Compound & System & Method & Remark & Core-level W 4f7/2 binding energy (from the Fermi level, calibrated to one measured line) [eV] & Core-level W 4f7/2 binding-energy shift (relative to the substrate's own line) [eV] \\
\hline
bare W(110) & surface W atom (bonded to 10 W, and to 2 C of the adsorbate; 0.1 Å above the adsorbate-free surface's top heavy atom) beside intact adsorbed C2H4, coverage 0.88 per nm² & RPBE ΔSCF on r2SCAN+rVV10 geometries & its lab check passed, but had no case like this & 31.31 & -0.08 \\